First-principles data

[LAK on r2SCAN geometries] a-Ga-Zn-O (cation ratio Ga:Zn = 1:1), Ga atom (bonded to 4 O; 3.36 Å from the defect) at interstitial H (charge -1; as H on metal; nearest metals Zn at 1.6 Å, Zn at 1.8 Å, Ga at 3.1 Å, Ga at 3.2 Å and Zn at 3.3 Å) (remark: such values missed their lab check; a learned potential made the glass; usually not the lowest form at this charge): ⁷¹Ga QCC (C_Q) = 16.2 MHz
[HSE06 on r2SCAN geometries] amorphous indium gallium zinc oxide with an atomic ratio of In:Ga:Zn = 3:2:1, Ga atom (bonded to 4 O; 2.57 Å from the defect) at interstitial H (charge -1; as a hydroxyl; nearest metals In at 2.6 Å, Ga at 2.6 Å, In at 2.6 Å, In at 2.6 Å and Ga at 2.9 Å) (remark: such values missed their lab check; a learned potential made the glass; it may ionize in a larger cell; metals trap two of the electrons, and in HSE06 such forms are almost never as stable as charge +1): ⁷¹Ga QCC (C_Q) = 6.2 MHz
[DFT (r2SCAN)] amorphous In-Ga-Zn oxide (In:Ga:Zn = 1:3:2), Ga atom (bonded to 4 O; 3.64 Å from the defect) at interstitial H (charge -1; as H on metal; nearest metals Zn at 1.6 Å, Ga at 1.9 Å, Ga at 2.7 Å, Zn at 2.7 Å and Zn at 3.6 Å) (remark: such values missed their lab check; a learned potential made the glass; usually not the lowest form at this charge): ⁷¹Ga QCC (C_Q) = 8.6 MHz, EFG asymmetry parameter η = 0.51
[LAK on r2SCAN geometries] amorphous indium gallium zinc oxide with an atomic ratio of In:Ga:Zn = 2:3:1, Ga atom (bonded to 4 O; 1.93 Å from the defect) at an O vacancy (charge +2; the missing O was bonded to 1 In and 2 Ga; nearest metals Ga at 1.9 Å, In at 2.0 Å, Ga at 2.2 Å, In at 2.9 Å and Ga at 3.6 Å) (remark: such values missed their lab check; a learned potential made the glass; includes a lasting rearrangement of the glass): ⁷¹Ga QCC (C_Q) = -13.0 MHz
[DFT (r2SCAN)] amorphous indium gallium zinc oxide with an atomic ratio of In:Ga:Zn = 2:1:3, Ga atom (bonded to 4 O at 1.81 to 1.88 Å), quenched sample no. 5, free of defects (remark: such values missed their lab check; a learned potential made the glass): ⁷¹Ga QCC (C_Q) = -18.4 MHz, EFG asymmetry parameter η = 0.58
[HSE06 on r2SCAN geometries] amorphous indium gallium zinc oxide with an atomic ratio of In:Ga:Zn = 1:3:6, Ga atom (bonded to 4 O; 3.36 Å from the defect) at an O vacancy holding one H (charge +1; as H on metal; the missing O was bonded to 2 Ga and 1 Zn; nearest metals Ga at 1.8 Å, Ga at 1.8 Å, Zn at 2.6 Å, Zn at 3.2 Å and Ga at 3.4 Å) (remark: such values missed their lab check; a learned potential made the glass): ⁷¹Ga QCC (C_Q) = 10.4 MHz
[HSE06 on r2SCAN geometries] amorphous In-Ga oxide (In:Ga = 1:2), Ga atom (bonded to 4 O; 3.67 Å from the defect) at an O vacancy (charge +2; the missing O was bonded to 1 In and 2 Ga; nearest metals In at 2.1 Å, Ga at 2.2 Å, Ga at 2.4 Å, Ga at 3.0 Å and Ga at 3.7 Å) (remark: such values missed their lab check; a learned potential made the glass; includes a lasting rearrangement of the glass): ⁷¹Ga QCC (C_Q) = -13.5 MHz
[DFT (r2SCAN)] a-Ga-Zn-O (cation ratio Ga:Zn = 1:2), Ga atom (bonded to 5 O; to 4 O without the defect; 3.71 Å from the defect) at an O vacancy with one H 2.1 Å away (charge +1; as H on metal; the missing O was bonded to 3 Ga; the metals nearest to the vacant site are Ga at 1.9 Å, Ga at 2.2 Å, Ga at 2.4 Å, Zn at 2.6 Å and Zn at 2.7 Å) (remark: such values missed their lab check; a learned potential made the glass): ⁷¹Ga QCC (C_Q) = -21.9 MHz, EFG asymmetry parameter η = 0.60
[HSE06 on r2SCAN geometries] a-In-Ga-O (cation ratio In:Ga = 1:5), Ga atom (bonded to 5 O; 3.76 Å from the defect) at an O vacancy holding one H (charge -1; as H on metal; the missing O was bonded to 3 Ga; nearest metals Ga at 1.7 Å, Ga at 1.8 Å, Ga at 2.2 Å, In at 3.2 Å and Ga at 3.4 Å) (remark: such values missed their lab check; a learned potential made the glass; metals trap two of the electrons, and in HSE06 such forms are almost never as stable as charge +1): ⁷¹Ga QCC (C_Q) = -19.4 MHz
[DFT (r2SCAN)] a-In-Ga-O (cation ratio In:Ga = 1:1), Ga atom (bonded to 4 O; 3.25 Å from the defect) at interstitial H (charge -1; as H on metal; nearest metals Ga at 1.6 Å, In at 2.0 Å, Ga at 2.7 Å, In at 2.7 Å and Ga at 3.3 Å) (remark: such values missed their lab check; a learned potential made the glass; usually not the lowest form at this charge): ⁷¹Ga QCC (C_Q) = 18.9 MHz, EFG asymmetry parameter η = 0.28
[LAK on r2SCAN geometries] amorphous indium gallium zinc oxide with an atomic ratio of In:Ga:Zn = 1:4:1, Ga atom (bonded to 4 O; 3.48 Å from the defect) at interstitial H (charge +1; as a hydroxyl; nearest metals Ga at 2.4 Å, Zn at 2.5 Å, Ga at 3.1 Å, Ga at 3.2 Å and Ga at 3.3 Å) (remark: such values missed their lab check; a learned potential made the glass; includes a lasting rearrangement of the glass): ⁷¹Ga QCC (C_Q) = 22.4 MHz
[HSE06 on r2SCAN geometries] a-In-Ga-O (cation ratio In:Ga = 2:1), Ga atom (bonded to 5 O; 3.95 Å from the defect) at interstitial H (charge -1; as H on metal; nearest metals Ga at 1.7 Å, In at 1.9 Å, In at 2.9 Å, In at 3.2 Å and Ga at 3.6 Å) (remark: such values missed their lab check; a learned potential made the glass; usually not the lowest form at this charge): ⁷¹Ga QCC (C_Q) = 10.9 MHz
[DFT (r2SCAN)] amorphous indium gallium zinc oxide with an atomic ratio of In:Ga:Zn = 2:1:1, Ga atom (bonded to 4 O; to 5 O without the defect; 2.21 Å from the defect) at an O vacancy (charge +2; the missing O was bonded to 1 In and 2 Ga; nearest metals Ga at 1.7 Å, Ga at 2.2 Å, In at 2.3 Å, Zn at 3.1 Å and In at 3.3 Å) (remark: such values missed their lab check; a learned potential made the glass; includes a lasting rearrangement of the glass; the sign means little, as η is near 1): ⁷¹Ga QCC (C_Q) = -13.6 MHz, EFG asymmetry parameter η = 0.93
[DFT (r2SCAN)] amorphous indium gallium zinc oxide with an atomic ratio of In:Ga:Zn = 1:1:2, Ga atom (neighbours O at 1.86, 1.86, 1.86 and 1.97 Å; nearest metal Ga at 2.83 Å; 3.33 Å from the defect) at an O vacancy (charge +2; the missing O was bonded to 1 Ga and 3 Zn; nearest metals Zn at 1.7 Å, Zn at 2.4 Å, Ga at 2.4 Å, Zn at 3.0 Å and Ga at 3.3 Å) (remark: such values missed their lab check; a learned potential made the glass; includes a lasting rearrangement of the glass): ⁷¹Ga QCC (C_Q) = 37.6 MHz, EFG asymmetry parameter η = 0.39
[DFT (r2SCAN)] amorphous Ga-Zn oxide (Ga:Zn = 5:1), Ga atom (bonded to 4 O; 2.57 Å from the defect) at interstitial H (charge -1; as a hydroxyl; nearest metals Ga at 2.3 Å, Ga at 2.6 Å, Ga at 2.7 Å, Zn at 3.0 Å and Ga at 3.2 Å) (remark: such values missed their lab check; a learned potential made the glass; metals trap two of the electrons; includes a lasting rearrangement of the glass): ⁷¹Ga QCC (C_Q) = 24.0 MHz, EFG asymmetry parameter η = 0.29
[LAK on r2SCAN geometries] amorphous indium gallium zinc oxide with an atomic ratio of In:Ga:Zn = 3:1:2, Ga atom (bonded to 4 O; 2.90 Å from the defect) at an O vacancy holding two H (charge 0; as two H on metals; the missing O was bonded to 1 In and 2 Zn; nearest metals Zn at 2.0 Å, In at 2.0 Å, Zn at 2.3 Å, In at 3.2 Å and Ga at 3.5 Å) (remark: such values missed their lab check; a learned potential made the glass): ⁷¹Ga QCC (C_Q) = 12.1 MHz
[HSE06 on r2SCAN geometries] amorphous Ga-Zn oxide (Ga:Zn = 2:1), Ga atom (bonded to 4 O; 3.47 Å from the defect) at interstitial H (charge +1; as a hydroxyl; nearest metals Ga at 2.4 Å, Zn at 2.5 Å, Ga at 2.6 Å, Ga at 3.0 Å and Ga at 3.1 Å) (remark: such values missed their lab check; a learned potential made the glass): ⁷¹Ga QCC (C_Q) = -16.5 MHz
[LAK on r2SCAN geometries] amorphous Ga2O3, Ga atom (bonded to 4 O; 3.95 Å from the defect) at an O vacancy (charge +2; the missing O was bonded to 4 Ga; nearest metals Ga at 2.1 Å, Ga at 2.2 Å, Ga at 2.3 Å, Ga at 2.5 Å and Ga at 3.4 Å) (remark: such values missed their lab check; a learned potential made the glass): ⁷¹Ga QCC (C_Q) = 8.7 MHz
[HSE06 on r2SCAN geometries] amorphous indium gallium zinc oxide with an atomic ratio of In:Ga:Zn = 1:1:4, Ga atom (with a share of the trapped electrons; neighbours O at 1.89, 1.92 and 1.92 Å; nearest metal Zn at 2.57 Å; 1.57 Å from the defect) at an O vacancy (charge 0; the missing O was bonded to 1 In, 1 Ga and 2 Zn; nearest metals Ga at 1.6 Å, Zn at 1.7 Å, In at 2.1 Å, Zn at 2.6 Å and Ga at 3.3 Å) (remark: such values missed their lab check; a learned potential made the glass): ⁷¹Ga QCC (C_Q) = -12.9 MHz, EFG asymmetry parameter η = 0.25
[LAK on r2SCAN geometries] a-InGaZnO4 (cooling rate 270 K/ps), Ga atom (bonded to 4 O; 3.55 Å from the defect) at an O vacancy with one H 2.1 Å away (charge -1; as H on metal; the missing O was bonded to 1 Ga and 3 Zn; the metals nearest to the vacant site are Ga at 1.7 Å, Zn at 1.8 Å, Zn at 2.0 Å, Zn at 2.6 Å and Zn at 2.7 Å) (remark: such values missed their lab check; a learned potential made the glass; it may ionize in a larger cell; metals trap two of the electrons, and in HSE06 such forms are almost never as stable as charge +1; includes a lasting rearrangement of the glass; the sign means little, as η is near 1): ⁷¹Ga QCC (C_Q) = -12.9 MHz
[DFT (r2SCAN)] amorphous indium gallium zinc oxide with an atomic ratio of In:Ga:Zn = 1:2:1, Ga atom (bonded to 4 O at 1.84 to 1.93 Å), quenched sample no. 6, free of defects (remark: such values missed their lab check; a learned potential made the glass): ⁷¹Ga QCC (C_Q) = 22.8 MHz, EFG asymmetry parameter η = 0.89
[DFT (r2SCAN)] amorphous In-Ga-Zn oxide (In:Ga:Zn = 4:1:1), Ga atom (bonded to 4 O; 3.76 Å from the defect) at an O vacancy holding one H (charge -1; as H on metal; the missing O was bonded to 3 In; nearest metals In at 1.4 Å, In at 2.2 Å, In at 2.6 Å, In at 3.6 Å and Ga at 3.8 Å) (remark: such values missed their lab check; a learned potential made the glass; metals trap two of the electrons, and in HSE06 such forms are almost never as stable as charge +1; includes a lasting rearrangement of the glass): ⁷¹Ga QCC (C_Q) = -10.1 MHz, EFG asymmetry parameter η = 0.75
[DFT (r2SCAN)] a-In-Ga-O (cation ratio In:Ga = 3:1), Ga atom (bonded to 4 O; 3.69 Å from the defect) at interstitial H (charge -1; as H on metal; nearest metals In at 1.7 Å, In at 2.1 Å, In at 2.9 Å, Ga at 3.0 Å and In at 3.6 Å) (remark: such values missed their lab check; a learned potential made the glass; usually not the lowest form at this charge; includes a lasting rearrangement of the glass): ⁷¹Ga QCC (C_Q) = -20.7 MHz, EFG asymmetry parameter η = 0.42